First-principles data

With r²SCAN ΔSCF, we obtain for a Zn atom (with a share of the trapped electrons; neighbours O at 2.03 and 2.10 Å; H at 1.58 Å; nearest metal Zn at 2.66 Å; 1.28 Å from the defect) at an O vacancy holding one H (charge -1; as H on metal; the missing O was bonded to 1 In and 3 Zn; nearest metals Zn at 1.3 Å, In at 2.0 Å, Zn at 2.1 Å, Zn at 2.3 Å and Zn at 3.1 Å) in amorphous In-Zn-O with In:Zn = 1:3 (remark: not checked against measurements; a learned potential made the glass; it may ionize in a larger cell; metals trap two of the electrons, and in HSE06 such forms are almost never as stable as charge +1; without the cell's charged background, about 0.2 eV higher per unit of positive charge) a XPS chemical shift ΔE_b of the Zn 2p level relative to its mean in the defect-free film of 0.45 eV.